DFT results

TiFeRhGa in F-43m; revTPSS; volume per atom 12.9 Å³/atom
AuInMoS4 in P1; r²SCAN+rVV10; volume per atom 21.3 Å³/atom
Sc2CrFe3 in P6_3/mmc; DFT (r2SCAN); volume per atom 15.1 Å³/atom
Ba2GaSi2O7Cl in P4bm; hybrid DFT (HSE06); volume per atom 15.1 Å³/atom